Computed values

Crystal	System	Theory	Remark	Segregation energy from a substitutional site in bulk Si (negative if bound) (most stable site) [eV]
As substituting for Si at the Σ5 (310)[001] symmetric tilt grain boundary in diamond-cubic Si	charge number +1, interfacial solute concentration of one atom per 0.94 nm^2	DD-PBE0	not checked against measurements; no finite-size charge correction	-0.13